First-principles data

formula  space group  theory  frequency ω of the strongest infrared-active mode [cm-1]  intensity of the strongest infrared line [km/mol]  sum of infrared (IR) band intensities [km/mol]  wavenumber of the highest-lying longitudinal polar phonon [cm-1]
Sr4CrRuO8  Cmmm  r2SCAN+U and HSE06  630  2891  14421  763